Calculated properties

[a fit to the RPA's screening (on r²SCAN's bands)] Ba3SnS4 (R3m, No. 160): inverse range of the screening = 1.19 Å⁻¹
[PET-MAD, harmonic (on a structure that the potential relaxed and DFT didn't)] actinium nitride (P63/mmc, No. 194): lowest optical phonon at Γ (negative if imaginary) by a learned potential = 77 cm⁻¹, highest phonon at Γ without the LO shift by a learned potential = 349 cm⁻¹, lowest phonon among the waves that double the cell (negative if imaginary) by a learned potential = 36 cm⁻¹, most imaginary phonon (negative, or 0 if there is none) by a learned potential = 0 cm⁻¹, top of the phonon spectrum by a learned potential = 481 cm⁻¹, mean phonon frequency by a learned potential = 206 cm⁻¹
[r2SCAN] CaTcH8 (I4mm, No. 107): highest vibration at Γ, without the longitudinal shift = 1935 cm⁻¹, lowest optical vibration = 79 cm⁻¹, frequency of H in step with its own copies = 1210 cm⁻¹
[r2SCAN] scandium monohydride (P-3m1, No. 164): formation energy = -0.54 eV/atom
[r²SCAN+rVV10, averaged at 300 K] SiTeS (Cc, No. 9): mean hole mass = 0.69 mₑ
[r²SCAN+rVV10] cesium tetrafluoroargentate(III) (I4/mcm, No. 140): volume = 19.5 Å³/atom
[HSE06] BeTh2O5 (Cm, No. 8): computed band gap = 5.47 eV
[r2SCAN] Nd3Dy(BO3)4 (Pm, No. 6): formation energy = -3.30 eV/atom